| compound | case | theory | remark | mean H-F ICOHP (added H bonded to 1 F) [eV] | mean H-F bond order ICOBI (added H bonded to 1 F) |
|---|---|---|---|---|---|
| rearranged fluorinated (-111)-oriented monoclinic HfO2 surface with F, after adsorption of 0.8 × 10¹⁴ HF molecules/cm² | 1.31 nm² supercell | r2SCAN+rVV10 | a rebuilt layer, which a real surface needn't reach; from a provisional projection | -8.07 | 0.55 |